{"compound": "cubic ErMnNi4", "space_group": "No. 216", "method": "PET-OMat-S (machine-learned potential)", "V/N [A^3/atom]": 13.5}
{"compound": "rhombohedral CaMgBiBr", "space_group": "No. 166", "method": "PET-MAD-S 1.6+D3(BJ) (machine-learned potential)", "remark": "without LO-TO splitting", "maximum zone-center phonon frequency (no LO-TO splitting) [1/cm]": 243}
{"compound": "LiMn2IO6", "space_group": "R3", "method": "HSE06", "net spin moment [Bohr magnetons per atom]": 0.20}
{"compound": "orthorhombic PtCuAsS2", "space_group": "No. 36", "method": "r²SCAN", "E_form [eV/atom]": -0.50}
{"compound": "HfAuCoZn", "space_group": "F-43m", "method": "PBEsol", "remark": "not the ground state", "lowest zone-centre optic mode frequency (negative when imaginary) [1/cm]": 111.7}
{"compound": "tetragonal InGa2P3", "space_group": "No. 119", "system": "-1.2% biaxial strain parallel to (001)", "method": "MS2", "calculated band gap [eV]": 1.72}
{"compound": "monoclinic PdCu2", "space_group": "No. 12", "system": "uniaxially strained by +2.4% along [100]", "method": "r2SCAN+D3(BJ)-ATM", "DOS near EF (about ±0.2 eV) [states/eV per atom]": 0.326, "strain energy [meV/atom]": 1.987, "uniaxial stress (tension positive) [GPa]": 2.286}
{"compound": "chalcopyrite ZnSnN2", "space_group": "I-42d", "system": "at 5 GPa", "method": "ωB97X", "calculated minimum direct band gap [eV]": 6.071}